DFT results

Ni₆La₆P₁₆S (Cm, No. 8), (021) surface, spin polarization neglected by r²SCAN → surface energy 1.1 J/m²
MnSc₄Zr₃N₈ (manganese scandium zirconium nitride) (R3̄m, No. 166), wavelength: 633, thickness: 10 by r2SCAN, for the best-conducting or the mean polarisation → energy of the lowest plasmon for the best-conducting or the mean polarisation 1.70 eV
intermetallic ScTiCu₃ (I4mm, No. 107) by G0W0 from r2SCAN → lifetime of electrons at 2 eV by G0W0 3.4 fs, inelastic mean free path of electrons at 2 eV by G0W0 0.8 nm, inelastic mean free path of electrons at 5 eV by G0W0 0.3 nm, lifetime of holes at 2 eV by G0W0 6.5 fs, inelastic mean free path of holes at 2 eV by G0W0 1.8 nm
GaGeP (P3m1), (11-22) surface by r²SCAN → surface energy 1.0 J/m²
Sc₄Lu₂SiS₅ (C2/m, No. 12) by r²SCAN → width of the hyperbolic range of photon energy 0.00 eV, chroma C* 14, lightness L* 53, redness a* -5, yellowness b* -13, least plasma energy over polarisations 4.39 eV
In₂Ag₂Te₃Se (C2, No. 5) by r2SCAN+rVV10 → magnetic moment 0.0 μB per atom
Na2BaO (P4/nmm) by phonons alone in r2SCAN, at 300 K → mean free path of electrons at 300 K in r2SCAN 31.1 nm
TaNb6Al (I4/mmm), (001) surface by r²SCAN → surface energy 2.4 J/m²
zavaritskite (bismuth oxyfluoride) by r2SCAN+rVV10 → bulk modulus 108 GPa
K₄ZnO₃ (potassium zinc oxide) (Cc, No. 9) by r²SCAN → electronic permittivity by r2SCAN 2.90
BaGe3 (P63/mmc), (10-11) surface by r²SCAN → work function 3.6 eV
B₆TeO₁₂ (R3̄, No. 148), (011̄2) surface by r²SCAN → surface energy 0.1 J/m²